[DFT (r2SCAN)] AuHf4N2Sn in P-6m2: elastic modulus c11 = 279 GPa, elastic modulus c12 = 106 GPa, elastic modulus c13 = 130 GPa, elastic modulus c33 = 298 GPa, elastic modulus c44 = 99.7 GPa
[r²SCAN+rVV10] PSi2Te3Y6 in C2/m: elastic modulus c46 = -8.0 GPa
[DFT (r2SCAN)] SrNbSbO6 in P-31c: elastic modulus c11 = 227 GPa, elastic modulus c12 = 118 GPa, elastic modulus c13 = 53.7 GPa, elastic modulus c33 = 98.2 GPa, elastic modulus c44 = 38.5 GPa, elastic modulus c15 = 16.0 GPa
[DFT (r2SCAN)] Ti3Ni2Ga4 in C2/m: elastic modulus c11 = 243 GPa, elastic modulus c12 = 87.1 GPa, elastic modulus c13 = 80.3 GPa, elastic modulus c22 = 277 GPa, elastic modulus c23 = 93.3 GPa, elastic modulus c33 = 234 GPa
[DFT (r2SCAN)] Lu2Cu(SO4)2(TeO3)2 in P-1: elastic modulus c11 = 139 GPa, elastic modulus c12 = 32.0 GPa, elastic modulus c13 = 36.3 GPa, elastic modulus c22 = 76.3 GPa, elastic modulus c23 = 31.2 GPa, elastic modulus c33 = 63.2 GPa
[DFT (r2SCAN)] CaPbPt in Pnma: elastic modulus c44 = 31.0 GPa, elastic modulus c55 = 13.9 GPa, elastic modulus c66 = 22.2 GPa
[DFT (r2SCAN)] Sr2Zn2P3 in C2/m: elastic modulus c46 = -3.5 GPa
[DFT (r2SCAN)] La3FeAg in C2/m: elastic modulus c11 = 55.2 GPa, elastic modulus c12 = 22.8 GPa, elastic modulus c13 = 22.4 GPa, elastic modulus c22 = 47.2 GPa, elastic modulus c23 = 27.4 GPa, elastic modulus c33 = 56.5 GPa
[DFT (r2SCAN)] IrLaP2Ru in I-4m2: elastic modulus c11 = 297 GPa, elastic modulus c12 = 122 GPa, elastic modulus c13 = 80.0 GPa, elastic modulus c33 = 151 GPa, elastic modulus c44 = 14.3 GPa, elastic modulus c66 = 144 GPa
[r²SCAN+rVV10] Cs2SeSnTe2 in C2/m: elastic modulus c11 = 18.7 GPa, elastic modulus c12 = 0.0 GPa, elastic modulus c13 = 9.0 GPa, elastic modulus c22 = 32.3 GPa, elastic modulus c23 = 4.1 GPa, elastic modulus c33 = 29.5 GPa
[DFT (r2SCAN)] CSc3Se2 in C2/m: elastic modulus c44 = 73.8 GPa, elastic modulus c55 = 76.2 GPa, elastic modulus c66 = 78.9 GPa, elastic modulus c15 = -12.2 GPa, elastic modulus c25 = 13.8 GPa, elastic modulus c35 = 0.8 GPa
[r²SCAN+U] Co2MgO8V2 in C2/m: elastic modulus c44 = 55.8 GPa, elastic modulus c55 = 59.6 GPa, elastic modulus c66 = 71.9 GPa, elastic modulus c15 = -9.1 GPa, elastic modulus c25 = -1.3 GPa, elastic modulus c35 = -8.8 GPa